{"compound": "gaseous CoH(iPr-amd)⁺", "system": "quintet, cation of: (N,N'-diisopropylacetamidinato)hydridocobalt", "method": "B2GP-PLYP-D3(BJ)//ωB97X-D3(BJ)", "remark": "the singlet is spin-contaminated, so the true gap may differ much; a ground state's spin is unsure", "E(singlet) − E(quintet) [eV]": 0.65}